Computed values

At the r²SCAN level, tetragonal AlSc4P5 (001) (I4/m, No. 87) shows a work function Φ of 4.33 eV. According to PBEsol, with HSE06's band energies, monoclinic HgAg2SiSe3S (Cm, No. 8) has a τm (holes) of 13 fs, a full-matrix-element hole mobility along the axis where it is largest of 39 cm²/Vs, a magnitude of the Seebeck coefficient at a hole concentration of 10¹⁸ cm⁻³ in that model of 490 μV/K, a HSE06 valence-band density-of-states mass of 1.00 mₑ and a product of the hole mobility and the 3/2 power of the relative DOS effective mass of 28 cm²/Vs. According to r²SCAN, rhombohedral Pd3Fe (R-3m, No. 166) has a D_calc of 10.82 g cm⁻³, an energy relative to competing phases of 4 meV per atom, an E_coh per atom of 4.40 eV/atom and an electronic density of states at the Fermi level N(EF) of 0.46 per eV per atom. According to r2SCAN+U, Sm7Mo7O30 (R-3) has a fully quasiharmonic direction-averaged coefficient of linear thermal expansion at room temperature (r²SCAN+U) of 7.5 ×10⁻⁶ K⁻¹ and a r²SCAN+U fraction of the positive part of CTE(300 K) compensated by modes with γi < 0 of 0.00 %.